- gas-phase reaction MoF6 + Si(NH2)(OSiH3)3 → Mo(NHSi(OSiH3)3)F5 + HF, second reactant: a molecular model of an amino group on oxide; surface modeled: silicon oxynitride: PBE0-D3(BJ)//ωB97X-D3(BJ) (remark: not checked against measurements) reaction enthalpy at 298 K 15.0 kJ/mol
- monoclinic gallium oxide, V(O)-mediated N(O) diffusion, path: the lowest for long-range travel along one line, charge -1: PBEsol (remark: a rival form or path lies close; not checked against measurements) lowest principal value of the saddle's elastic dipole less the ground state's orientation average (positive if it expands the crystal) -1.6 eV, middle principal value of the saddle's elastic dipole less the ground state's orientation average (positive if it expands the crystal) 5.3 eV, highest principal value of the saddle's elastic dipole less the ground state's orientation average (positive if it expands the crystal) 12.4 eV
- adsorbed Cl atom on NiAl(110) with mixed Al–Ni termination: rev-vdW-DF2 zero-point energy change on adsorption 0.02 eV, net Bader charge on the adsorbate -0.70 e, work function change on adsorption (one adsorbate per 0.94 nm²) 0.01 eV, highest harmonic wavenumber of the adsorbate 219 cm-1
- 4H-silicon carbide (space group P63mc), Cd dopant on a Si site (CdSi), at the 2b Wyckoff position with 4 C nearest neighbours, average distance 1.89 Å: r²SCAN with HSE06 band edges (remark: such peaks were too low in GaN) emission peak if radiative (hole capture at charge -2) 1.39 eV
- fcc Cu(001) / bcc Mo(001) junction, bottom layer named first, 8:5 surface-cell coincidence, residual strain ≤ 0.8%, close-packed rows at 18° to those of the preceding crystal: LAK + Landauer transport (remark: the same calculation in r2SCAN missed its lab check; an idealized interface) specific resistance 1.06 fΩ m², mean electron reflection probability (incident from the lower Cu) 53.4 %, mean electron reflection probability (incident from the upper Mo) 56.7 %, Landauer conductance per area 0.5187 ×10¹⁵ S/m²
- boron carbide (space group Cm), P interstitial (P(i)): DD-RSH-CAM (remark: this charge state isn't settled) distance from the P atom to its nearest neighbour, C (charge +3) 1.65 Å, distance from the P atom to its nearest neighbour, C (charge +2) 1.82 Å, distance from the P atom to its nearest neighbour, B (charge 0) 1.83 Å, distance from the P atom to its nearest neighbour, B (charge -1) 1.82 Å, distance from the P atom to its nearest neighbour, B (charge -3) 1.80 Å
- W substituting for Se in free-standing monolayer 2H-WSe2: HSE06 most stable charge with Fermi level in mid gap 0.00 e, highest stable charge 1 e, lowest stable charge -1 e
- clean (0001) facet of Ru, reaction SiMe2(C2H4CF3)(NMe2) → SiMe2(C2H4CF3)* + NMe2* (SiMe2(C2H4CF3)(NMe2) = (dimethylamino)dimethyl(3,3,3-trifluoropropyl)silane), A = 1.01 nm² per cell: r²SCAN+rVV10 (remark: this method missed its lab check on barriers; crowded by its periodic images) activation barrier (from the adsorbed state) 1.07 eV, transition-state energy (relative to the separated reactants) -0.57 eV
- monoclinic ZrO2 (space group P21/c), As on Zr's site: r²SCAN distance from the As atom to its nearest neighbour, O (charge +1) 1.82 Å, displacement of the As atom from the lattice site (charge +1) 0.27 Å, distance from the As atom to its nearest neighbour, O (charge -1) 1.84 Å, displacement of the As atom from the lattice site (charge -1) 0.37 Å
- an isolated pair of neutral Si and Cd atoms, lowest electronic state found, spin-unrestricted: scalar-relativistic r²SCAN net number of unpaired spins (0.5 Å apart) 0.00, net number of unpaired spins (0.6 Å apart) 0.00, net number of unpaired spins (0.7 Å apart) 0.00, net number of unpaired spins (0.8 Å apart) 2, net number of unpaired spins (0.9 Å apart) 2, net number of unpaired spins (1 Å apart) 2
- amorphous InGaZnO_x (In/Ga/Zn molar ratio 2/1/2), In atom (neighbours O at 2.12, 2.16, 2.18, 2.19, 2.19 and 2.51 Å; nearest metal Zn at 2.99 Å; 3.95 Å from the defect) at an O vacancy holding one H (charge 0; as H on metal; the missing O was bonded to 2 In and 1 Ga; nearest metals Ga at 1.6 Å, In at 1.8 Å, In at 3.2 Å, Ga at 3.2 Å and Zn at 3.5 Å): HSE06 on r²SCAN geometries (remark: a learned potential made the glass; this form is never the stable one in HSE06) net s spin on the atom (in its PAW sphere) -0.001 electrons, net p spin on the atom (in its PAW sphere) -0.001 electrons, net d spin on the atom (in its PAW sphere) 0.000 electrons
- uncovered (110) face of molybdenum, Cl atom (in ClMoO; bonded to Mo, and to Mo of the surface) of reacted MoOCl4 (split into ClMoO (on Mo) and 3 × Cl (on Mo)), surface coverage 0.89 nm⁻²: r²SCAN ΔSCF on r²SCAN+rVV10 geometries (remark: not checked against measurements; other products may be lower) core-level Cl 2p3/2 binding-energy shift (relative to Cl bonded to Mo in gaseous MoOCl4, after adding the adsorbate-free surface's work function) -2.32 eV, initial-state part of the Cl 2p3/2 shift (relative to Cl bonded to Mo in gaseous MoOCl4, after adding the adsorbate-free surface's work function) -0.16 eV, final-state (screening) part of the Cl 2p3/2 shift (relative to Cl bonded to Mo in gaseous MoOCl4, after adding the adsorbate-free surface's work function) -2.16 eV